At the r2SCAN+rVV10 level, one NH3 molecule in normal-density amorphous SiO2 generated by bond switching (transition state at a single cell's bottleneck: centre to nearest atom of the empty glass 2.46 Å, ring composition 9 Si and 9 O, shortest guest–glass separation H···O 2.33 Å) (remark: the glass is a bond-switching model) shows a net molecular charge (Bader) of 0.02 e, an internuclear distance of the longest bond in the molecule of 1.019 Å, a maximum atomic displacement of the glass of 0.31 Å and a glass deformation energy E_def of 0.23 eV.